Formula, Space group, Theory, V/N [Å^3/atom]
Y2Bi12O14(TeO3)4TeSe2, Fmm2, r2SCAN+rVV10, 17.0
rhombohedral AuAlO2, R-3m, r2SCAN, 11.1
trigonal TbCuTe2, P3m1, r2SCAN+rVV10, 27.8
monoclinic Cs3CuSiTe4, Cm, r2SCAN, 42.9